DFT results

Crystal	Space group	Case	Theory	Remark	Result
K3BAs2	C2/c	Si on B's site	HSE06	-	transition level above valence band (+1/0) 0.51 eV; transition level below conduction band (+1/0) 1.59 eV; transition level above valence band (0/-1) 1.27 eV; transition level below conduction band (0/-1) 0.84 eV
ordered Cd0.25Zn0.75Se	P-43m, cubic	Er-for-Cd substitution (Er_Cd)	HSE06	4f levels left out	transition level above valence band (+1/0) 2.08 eV; transition level below conduction band (+1/0) 0.02 eV
ordered Cd0.5Zn0.5Te	P-4m2, tetragonal	Te vacancy (V_Te)	r²SCAN+rVV10 with HSE06 band edges	-	transition level above valence band (+2/0) 0.56 eV; transition level below conduction band (+2/0) 1.26 eV; transition level above valence band (0/-2) 1.58 eV; transition level below conduction band (0/-2) 0.23 eV
Ag2BeSiS4	I-4, tetragonal	Be-on-Si antisite (Be_Si)	DD-RSH-CAM	further charges may be stable	transition level above valence band (+1/0) 0.39 eV; transition level below conduction band (+1/0) 3.54 eV; transition level above valence band (0/-2) 1.33 eV; transition level below conduction band (0/-2) 2.59 eV
β-silicon carbide	-	C-on-Si antisite adjacent to a C-on-Si antisite (C_Si–C_Si)	HSE06	-	transition level above valence band (+2/+1) 0.22 eV; transition level below conduction band (+2/+1) 2.01 eV; transition level above valence band (+1/0) 0.25 eV; transition level below conduction band (+1/0) 1.98 eV
monoclinic gallium oxide	-	Al-for-Ga substitution adjacent to a C-for-O substitution (Al_Ga–C_O)	PBE0	-	transition level above valence band (0/-1) 4.14 eV; transition level above valence band (-1/-2) 4.32 eV
LuY3O6	C2	interstitial Lu	HSE06	-	transition level above valence band (+3/+2) 4.01 eV; transition level below conduction band (+3/+2) 1.59 eV; transition level above valence band (+2/0) 4.51 eV; transition level below conduction band (+2/0) 1.08 eV
AgIn2SbTe2	Cmc21	Sb on Te's site	DD-RSH-CAM	-	transition level above valence band (0/-1) 0.07 eV; transition level below conduction band (0/-1) 0.48 eV